DFT results

orthorhombic bismuth tungstate (Bi2WO6) (space group No. 41), (001) plane strained biaxially by -4.5%; r²SCAN; strain energy per atom 36.30 meV/atom; average in-plane stress (tensile positive) -9.845 GPa
tetragonal FeNi4Pd4 (space group No. 139), (110) plane strained biaxially by -1.5%; PET-OMat-S (machine-learned potential); strain energy per atom 3.735 meV/atom; average in-plane stress (tensile positive) -3.140 GPa
Cd3GeS3Te (space group Amm2), -3% biaxial strain in the (001) plane; PET-OMAD-S (machine-learned potential); strain energy per atom 6.804 meV/atom; average in-plane stress (tensile positive) -1.462 GPa
rock-salt thallium chloride (space group No. 225), (110) plane strained biaxially by +2%; AM05; strain energy per atom 2.386 meV/atom; average in-plane stress (tensile positive) 0.549 GPa
Co3Ge2S2 (space group R-3m), +2.25% shear strain between [0001] and [1-100]; MACE-MPA-0 (machine-learned potential); strain energy per atom 1.601 meV/atom; shear stress τ 1.604 GPa
Tl2VSCl5 (space group I4mm), +1% biaxial strain in the (001) plane; r²SCAN; strain energy per atom 0.262 meV/atom; average in-plane stress (tensile positive) 0.232 GPa
o-hafnium oxide (space group No. 29), applied [010]–[001] shear of +1.12%; PBEsol; strain energy per atom 0.411 meV/atom; shear stress τ 1.026 GPa
Ag2Mo2O7 (space group P-1), -2% biaxial strain in the (100) plane; PBEsol; strain energy per atom 2.494 meV/atom; average in-plane stress (tensile positive) -1.560 GPa
orthorhombic Cu3Mo2Pt6W (space group No. 65), (001) plane strained biaxially by +1%; EAM (force field); strain energy per atom 0.918 meV/atom; average in-plane stress (tensile positive) 0.960 GPa
tetragonal tantalum phosphide (TaP) (space group No. 109), -0.8% uniaxial strain parallel to [110]; OFR2; strain energy per atom 1.269 meV/atom; axial stress under uniaxial loading (tensile positive) -3.145 GPa
trigonal actinium oxide (Ac2O3) (space group No. 164), (0001) plane strained biaxially by -1%; OFR2; strain energy per atom 2.588 meV/atom; average in-plane stress (tensile positive) -2.226 GPa
rhombohedral Cd2Hg3S5 (space group No. 160), +1.2% uniaxial strain parallel to [1-100]; PET-MAD-S 1.6 (machine-learned potential); strain energy per atom 0.412 meV/atom; axial stress under uniaxial loading (tensile positive) 0.445 GPa
tetragonal CoFe14Ni (space group No. 139), ε_biax = +2% in the (001) plane, all other strains zero; MACE-MPA-0 (machine-learned potential); strain energy per atom 12.53 meV/atom; average in-plane stress (tensile positive) 8.137 GPa
Cd5ZnS2Te4 (space group Cm), -1.5% biaxial strain in the (001) plane; Stillinger-Weber (force field); strain energy per atom 4.078 meV/atom; average in-plane stress (tensile positive) -1.479 GPa
monoclinic Mo4S3Te5 (space group No. 8), applied [001]–[010] shear of +4.5%; r²SCAN+rVV10; strain energy per atom 8.661 meV/atom; shear stress τ 2.680 GPa
tetragonal PdSi2V2 (space group No. 127), (001) plane strained biaxially by -1.5%; PET-OMat-S (machine-learned potential); strain energy per atom 4.357 meV/atom; average in-plane stress (tensile positive) -3.432 GPa
AgGe2Te3 (space group C2/c), +1% biaxial strain in the (010) plane; CHGNet 0.3.0 (machine-learned potential); strain energy per atom 0.400 meV/atom; average in-plane stress (tensile positive) 0.238 GPa
GaAl2PAs2 (space group Imm2), -1% biaxial strain in the (100) plane; GFN1-xTB (tight binding); strain energy per atom 1.764 meV/atom; average in-plane stress (tensile positive) -1.289 GPa
monoclinic BaSb3 (space group No. 14), (001) plane strained biaxially by -3.6%; r²SCAN; strain energy per atom 12.98 meV/atom; average in-plane stress (tensile positive) -1.520 GPa
monoclinic CdCu2S2Se2Si (space group No. 5), applied [100]–[010] shear of +0.75%; PET-OMat-S (machine-learned potential); strain energy per atom 0.130 meV/atom; shear stress τ 0.276 GPa
tetragonal Cu2MnRh5 (space group No. 139), (100) plane strained biaxially by -0.8%; PET-OMat-S (machine-learned potential); strain energy per atom 1.436 meV/atom; average in-plane stress (tensile positive) -2.154 GPa
hexagonal Au2Pb3 (space group No. 194), (0001) plane strained biaxially by -0.5%; PET-MAD-S 1.6 (machine-learned potential); strain energy per atom 0.268 meV/atom; average in-plane stress (tensile positive) -0.316 GPa
tetragonal Ca2Ge3MgPt4 (space group No. 115), (110) plane strained biaxially by -3%; r²SCAN (remark: doubtful); strain energy per atom 1.195 meV/atom
orthorhombic As7Lu2SbSc6 (space group No. 44), +2% uniaxial strain parallel to [010]; r²SCAN; strain energy per atom 4.110 meV/atom; axial stress under uniaxial loading (tensile positive) 3.154 GPa